Calculated properties

formula; space group; case; theory; result
BaNd₂MnSeS₄; I4/mcm, no. 140; -; DFT-r2SCAN; cell volume per atom 24.5 Å^3/atom
Co₃NiSi₄; R3, no. 146; -; DFT-r2SCAN; blueshift of the highest-frequency Raman-active mode under 1% linear compression 22.3 cm-1
Nd₄Hf₃O₁₂; R3̄, no. 148; temperature: 300; Boltzmann equation in PET-OMat, on a structure that the potential relaxed and DFT didn't; "isotropic average of the lattice thermal conductivity κl at 300 K from MLP-based BTE calculations 2.37 W/m-K; largest principal value of the lattice thermal conductivity tensor at 300 K (machine learning interatomic potential, phonon BTE) 2.72 W/m-K; phonon thermal conductivity κph in the direction where it is lowest, from the Boltzmann equation with an ML potential at 300 K 1.66 W/m-K; ratio of maximum to minimum directional lattice thermal conductivity at 300 K from the Boltzmann transport equation with a machine learning interatomic potential 1.64; average lattice thermal conductivity without isotope scattering at 300 K from the Boltzmann transport equation with a machine-learned interatomic potential 2.37 W/m-K; MLIP-BTE average phonon linewidth normalized by frequency at 300 K 4.14 %"
CsWOF₆; Cm, no. 8; (100)-oriented surface; r2SCAN+rVV10; surface energy γ 0.17 J/m²